Simulation summary

Calculations on the reaction Rh(acac)(cod)* → Rh(acac)* + cod* on Rh(111) precovered with 4.5 C2H5 per nm² (1.57 nm² cell, acac: acetylacetonate, cod: 1,5-cyclooctadiene) with harmonic transition-state theory on RPBE//rev-vdW-DF2 (remark: may be too fast, as any rise to the separated fragments isn't counted; the reactant is unbound in this method, so this means little) yield a log10 of the forward rate constant in s⁻¹ at 200 °C of -22.6, a log10 of the forward rate constant in s⁻¹ at 300 °C of -16.3 and a log10 of the forward rate constant in s⁻¹ at 400 °C of -11.9.
Calculations on the reaction Ir(MeCp)(cod)* → Ir(cyclo[C(CH2)CHCHCHCH])(cod)* + H* on Ir(111) precovered with 5.0 O per nm² (1.61 nm² cell, cod: 1,5-cyclooctadiene) with harmonic transition-state theory on RPBE//rev-vdW-DF2 (remark: may be too fast, as any rise to the separated fragments isn't counted; the reactant is unbound in this method, so this means little) yield a log10 of the forward rate constant in s⁻¹ at 200 °C of 3.7, a log10 of the forward rate constant in s⁻¹ at 300 °C of 5.4 and a log10 of the forward rate constant in s⁻¹ at 400 °C of 6.5.
With harmonic transition-state theory on rev-vdW-DF2, we obtain for the surface step MoF6* + Al* → MoF5* + AlF* on an Mo(110) slab carrying 14.3 preadsorbed Al atoms per nm² (periodic surface cell of 1.12 square nanometres) (remark: this method missed its lab check on clean surfaces' barriers; an adsorbed state may be short-lived; the path may rise further; only an estimate, as no saddle converged; may be too fast, as any rise to the separated fragments isn't counted) a 200 °C forward rate constant per site at unit coverages, log10(k/s⁻¹) of 8.3, a 300 °C forward rate constant per site at unit coverages, log10(k/s⁻¹) of 8.9 and a 400 °C forward rate constant per site at unit coverages, log10(k/s⁻¹) of 9.4.
With harmonic transition-state theory on rev-vdW-DF2, we obtain for scission of surface-bound HCOOH into surface-bound HCO and OH on Ru(0001) predosed with F to 11.8 atoms/nm² (periodic surface cell of 1.02 square nanometres) (remark: this method missed its lab check on clean surfaces' barriers; the barrier may be too high, as the path starts above the reactants' lowest state) a log10 of the forward rate constant in s⁻¹ at 200 °C of -8.6, a log10 of the forward rate constant in s⁻¹ at 300 °C of -5.0, a log10 of the forward rate constant in s⁻¹ at 400 °C of -2.4, a log10 of the backward rate constant in site⁻¹ s⁻¹ at 300 °C and unit coverages of 9.2 and a log10 of the reactive sticking coefficient at 300 °C, neglecting site blocking by the layer of -10.8.
Calculations on the reaction AlH(CH3)2* → Al(CH3)2* + H* on Al-terminated RuAl(100) precovered with 1.9 PF3 per nm² (1.07 nm² cell) with harmonic transition-state theory on rev-vdW-DF2 (remark: this method missed its lab check on clean surfaces' barriers; it may split as it lands) yield a log10 of the forward rate constant in s⁻¹ at 200 °C of 4.4, a log10 of the forward rate constant in s⁻¹ at 300 °C of 6.1 and a log10 of the forward rate constant in s⁻¹ at 400 °C of 7.2.
Calculations on the splitting of SiCl2CH3* into CH3* and SiCl2* on the (010) face of NiSi terminated by nickel and silicon (b the shortest axis, c the longest) with harmonic transition-state theory on optB88-vdW//rev-vdW-DF2 (remark: the same calculation in rev-vdW-DF2 missed its lab check on barriers) yield a log10 of the forward rate constant in s⁻¹ at 200 °C of 1.1, a log10 of the forward rate constant in s⁻¹ at 300 °C of 3.1, a log10 of the forward rate constant in s⁻¹ at 400 °C of 4.5 and a log10 of the backward rate constant in site⁻¹ s⁻¹ at 300 °C and unit coverages of -0.5.